Calculations on orthorhombic Y7SbS5 (space group Cmcm, No. 63) with r2SCAN yield a field gradient Vzz (Sb) of -14.1 ×10²¹ V/m², a field gradient's asymmetry (Sb) of 0.66, a quadrupole coupling size (Sb) of 185 MHz and a highest NQR line (Sb) of 51.9 MHz.
With r2SCAN, we obtain for BaCu2GaSn (space group P4/nmm) a field gradient Vzz (Ba) of -1.07 ×10²¹ V/m², a field gradient's asymmetry (Ba) of 0.00, a quadrupole coupling size (Ba) of 6.08 MHz, a highest NQR line (Ba) of 3.04 MHz, a field gradient Vzz (Ga) of -2.33 ×10²¹ V/m² and a field gradient's asymmetry (Ga) of 0.00.
With r2SCAN, we obtain for orthorhombic WV3 (space group Immm, No. 71) a field gradient Vzz (W) of 4.31 ×10²¹ V/m² and a field gradient's asymmetry (W) of 0.90.
With r2SCAN, we obtain for rhombohedral Sr3ScB3O9 (space group R-3, No. 148) a field gradient Vzz (Sr) of -4.53 ×10²¹ V/m², a field gradient's asymmetry (Sr) of 0.48, a quadrupole coupling size (Sr) of 33.4 MHz, a highest NQR line (Sr) of 5.47 MHz, a field gradient Vzz (B) of 2.71 ×10²¹ V/m² and a field gradient's asymmetry (B) of 0.17.
With r2SCAN+rVV10, we obtain for monoclinic C4H14Cl2N2O6Zn (space group C2/c, No. 15) a field gradient Vzz (N) of 2.79 ×10²¹ V/m², a field gradient's asymmetry (N) of 0.44, a quadrupole coupling size (N) of 1.38 MHz, a highest NQR line (N) of 1.19 MHz, a field gradient Vzz (Zn) of 3.17 ×10²¹ V/m² and a field gradient's asymmetry (Zn) of 0.68.
With r2SCAN+rVV10, we obtain for monoclinic Mo6AgTe6 (space group C2/m, No. 12) a field gradient Vzz (Ag) of -5.27 ×10²¹ V/m² and a field gradient's asymmetry (Ag) of 0.02.
Calculations on cubic Ni2W3N (space group P4132, No. 213) with r2SCAN yield a field gradient Vzz (N) of 0.73 ×10²¹ V/m², a field gradient's asymmetry (N) of 0.00, a quadrupole coupling size (N) of 0.359 MHz and a highest NQR line (N) of 0.269 MHz.
With r2SCAN, we obtain for orthorhombic Ti3HfSe (space group Pnma, No. 62) a field gradient Vzz (Hf) of 11.8 ×10²¹ V/m², a field gradient's asymmetry (Hf) of 0.40, a quadrupole coupling size (Hf) of 964 MHz, a highest NQR line (Hf) of 203 MHz, a field gradient Vzz (Se) of 4.48 ×10²¹ V/m² and a field gradient's asymmetry (Se) of 0.60.
Calculations on orthorhombic ScZnSr2O5 (space group Cmc21, No. 36) with r2SCAN yield a field gradient Vzz (Zn) of 3.28 ×10²¹ V/m², a field gradient's asymmetry (Zn) of 0.65, a quadrupole coupling size (Zn) of 9.66 MHz, a highest NQR line (Zn) of 2.71 MHz, a field gradient Vzz (Sc) of -3.00 ×10²¹ V/m² and a field gradient's asymmetry (Sc) of 0.58.
With r2SCAN+rVV10, we obtain for C6H4MoN6O8Zn2 (space group I-42m) a field gradient Vzz (Zn) of -4.57 ×10²¹ V/m², a field gradient's asymmetry (Zn) of 0.70, a quadrupole coupling size (Zn) of 13.5 MHz, a highest NQR line (Zn) of 3.75 MHz, a field gradient Vzz (Mo) of -0.18 ×10²¹ V/m² and a field gradient's asymmetry (Mo) of 0.00.
With r2SCAN, we obtain for orthorhombic Zn3Pd4Hf (space group Pmma, No. 51) a field gradient Vzz (Hf) of -8.02 ×10²¹ V/m², a field gradient's asymmetry (Hf) of 0.73, a quadrupole coupling size (Hf) of 654 MHz and a highest NQR line (Hf) of 132 MHz.
Calculations on monoclinic Ga3Ni2Sr3 (space group C2/m, No. 12) with r2SCAN yield a field gradient Vzz (Ni) of 3.51 ×10²¹ V/m², a field gradient's asymmetry (Ni) of 0.01, a quadrupole coupling size (Ni) of 13.7 MHz and a highest NQR line (Ni) of 6.87 MHz.
Calculations on orthorhombic AgSr (space group Cmcm, No. 63) with r2SCAN yield a field gradient Vzz (Sr) of 1.31 ×10²¹ V/m², a field gradient's asymmetry (Sr) of 0.62, a quadrupole coupling size (Sr) of 9.63 MHz, a highest NQR line (Sr) of 1.55 MHz, a field gradient Vzz (Ag) of 5.00 ×10²¹ V/m² and a field gradient's asymmetry (Ag) of 0.77.
Calculations on triclinic K2U3O14Te2 (space group P-1, No. 2) with r2SCAN yield a field gradient Vzz (K) of -0.59 ×10²¹ V/m², a field gradient's asymmetry (K) of 0.66, a quadrupole coupling size (K) of 0.855 MHz, a highest NQR line (K) of 0.457 MHz, a field gradient Vzz (Te) of -49.8 ×10²¹ V/m² and a field gradient's asymmetry (Te) of 0.25.
With r2SCAN, we obtain for Ti2Au8Zn (space group C2/m) a field gradient Vzz (Ti) of 1.49 ×10²¹ V/m², a field gradient's asymmetry (Ti) of 0.88, a quadrupole coupling size (Ti) of 8.91 MHz, a highest NQR line (Ti) of 1.75 MHz, a field gradient Vzz (Zn) of 4.59 ×10²¹ V/m² and a field gradient's asymmetry (Zn) of 0.40.
Calculations on monoclinic Fe2Sr2Si2C (space group C2/m, No. 12) with r2SCAN yield a field gradient Vzz (Si) of 4.03 ×10²¹ V/m², a field gradient's asymmetry (Si) of 0.69, a field gradient Vzz (C) of -3.34 ×10²¹ V/m² and a field gradient's asymmetry (C) of 0.01.
With r2SCAN, we obtain for cubic Rh7Ca4P6 (space group Im-3m, No. 229) a field gradient Vzz (Ca) of 4.64 ×10²¹ V/m², a field gradient's asymmetry (Ca) of 0.00, a quadrupole coupling size (Ca) of 4.57 MHz, a highest NQR line (Ca) of 0.980 MHz, a field gradient Vzz (P) of 1.90 ×10²¹ V/m² and a field gradient's asymmetry (P) of 0.00.
With r2SCAN, we obtain for irarsite (IrAsS) (space group P213, No. 198) a field gradient Vzz (As) of 27.1 ×10²¹ V/m², a field gradient's asymmetry (As) of 0.00, a quadrupole coupling size (As) of 204 MHz, a highest NQR line (As) of 102 MHz, a field gradient Vzz (S) of 5.04 ×10²¹ V/m² and a field gradient's asymmetry (S) of 0.00.
Calculations on monoclinic Cr2InF6 (space group C2, No. 5) with r2SCAN+U yield a field gradient Vzz (In) of 3.17 ×10²¹ V/m², a field gradient's asymmetry (In) of 0.71, a quadrupole coupling size (In) of 59.2 MHz and a highest NQR line (In) of 9.46 MHz.
Calculations on tetragonal Cu2Y2O2TeSe (space group P4mm, No. 99) with r2SCAN yield a field gradient Vzz (Cu) of 1.10 ×10²¹ V/m², a field gradient's asymmetry (Cu) of 0.20, a quadrupole coupling size (Cu) of 5.83 MHz, a highest NQR line (Cu) of 2.93 MHz, a field gradient Vzz (O) of 0.67 ×10²¹ V/m² and a field gradient's asymmetry (O) of 0.69.
Calculations on hexagonal SnHf4C3 (space group P63/mmc, No. 194) with r2SCAN yield a field gradient Vzz (Sn) of -28.1 ×10²¹ V/m² and a field gradient's asymmetry (Sn) of 0.00.
With r2SCAN+rVV10, we obtain for orthorhombic La3SbP2 (space group Immm, No. 71) a field gradient Vzz (Sb) of -2.16 ×10²¹ V/m², a field gradient's asymmetry (Sb) of 0.66, a quadrupole coupling size (Sb) of 28.3 MHz, a highest NQR line (Sb) of 7.92 MHz, a field gradient Vzz (P) of 0.90 ×10²¹ V/m² and a field gradient's asymmetry (P) of 0.10.
With r2SCAN+rVV10, we obtain for Sr3Mn2Cu2Sb4 (space group P-3m1) a field gradient Vzz (Mn) of -0.92 ×10²¹ V/m², a field gradient's asymmetry (Mn) of 0.00, a quadrupole coupling size (Mn) of 7.34 MHz, a highest NQR line (Mn) of 2.20 MHz, a field gradient Vzz (Cu) of 7.96 ×10²¹ V/m² and a field gradient's asymmetry (Cu) of 0.00.
Calculations on tetragonal Ni2YP2 (space group I4/mmm, No. 139) with r2SCAN yield a field gradient Vzz (P) of 6.36 ×10²¹ V/m² and a field gradient's asymmetry (P) of 0.00.
Calculations on monoclinic Bi2Rb3SbTe6 (space group C2/m, No. 12) with r2SCAN+rVV10 yield a field gradient Vzz (Bi) of 1.34 ×10²¹ V/m², a field gradient's asymmetry (Bi) of 0.03, a quadrupole coupling size (Bi) of 13.7 MHz, a highest NQR line (Bi) of 2.29 MHz, a field gradient Vzz (Sb) of 0.74 ×10²¹ V/m² and a field gradient's asymmetry (Sb) of 0.03.
Calculations on monoclinic Ca5SrPo6 (space group C2/m, No. 12) with r2SCAN+rVV10 yield a field gradient Vzz (Sr) of 0.11 ×10²¹ V/m², a field gradient's asymmetry (Sr) of 0.69, a quadrupole coupling size (Sr) of 0.811 MHz and a highest NQR line (Sr) of 0.130 MHz.
With r2SCAN+rVV10, we obtain for tetragonal AlInSb2 (space group I-42d, No. 122) a field gradient Vzz (In) of 1.02 ×10²¹ V/m², a field gradient's asymmetry (In) of 0.00, a quadrupole coupling size (In) of 19.1 MHz, a highest NQR line (In) of 3.18 MHz, a field gradient Vzz (Al) of -0.189 ×10²¹ V/m² and a field gradient's asymmetry (Al) of 0.00.
Calculations on monoclinic CrIn2TlBr6 (space group P21/c, No. 14) with r2SCAN+U+rVV10 yield a field gradient Vzz (Tl) of -6.49 ×10²¹ V/m², a field gradient's asymmetry (Tl) of 0.64, a field gradient Vzz (In) of 1.58 ×10²¹ V/m², a field gradient's asymmetry (In) of 0.21, a quadrupole coupling size (In) of 29.4 MHz and a highest NQR line (In) of 4.89 MHz.
With r2SCAN, we obtain for monoclinic Cs2KFeC6N6 (space group P21/c, No. 14) a field gradient Vzz (Cs) of -3.07 ×10²¹ V/m², a field gradient's asymmetry (Cs) of 0.93, a quadrupole coupling size (Cs) of 0.255 MHz, a highest NQR line (Cs) of 0.049 MHz, a field gradient Vzz (K) of -0.44 ×10²¹ V/m² and a field gradient's asymmetry (K) of 0.30.
With r2SCAN, we obtain for VMnRu (space group I4mm) a field gradient Vzz (V) of 1.52 ×10²¹ V/m², a field gradient's asymmetry (V) of 0.00, a quadrupole coupling size (V) of 1.91 MHz, a highest NQR line (V) of 0.408 MHz, a field gradient Vzz (Mn) of -1.44 ×10²¹ V/m² and a field gradient's asymmetry (Mn) of 0.00.
With r2SCAN, we obtain for KNpN2 (space group C2/m) a field gradient Vzz (K) of -4.17 ×10²¹ V/m², a field gradient's asymmetry (K) of 0.41, a quadrupole coupling size (K) of 6.09 MHz, a highest NQR line (K) of 3.13 MHz, a field gradient Vzz (N) of -0.69 ×10²¹ V/m² and a field gradient's asymmetry (N) of 0.57.
Calculations on tetragonal PdNiTaTi (space group P4mm, No. 99) with r2SCAN yield a field gradient Vzz (Ti) of 0.94 ×10²¹ V/m², a field gradient's asymmetry (Ti) of 0.00, a quadrupole coupling size (Ti) of 5.60 MHz, a highest NQR line (Ti) of 1.20 MHz, a field gradient Vzz (Ta) of 11.7 ×10²¹ V/m² and a field gradient's asymmetry (Ta) of 0.00.